Computed values

formula	symmetry	case	theory	calculated band gap [eV]
TaNb₂CrN₂ (100) surface	P4/nmm	t_film = 4.6 Å	PBEsol	0.0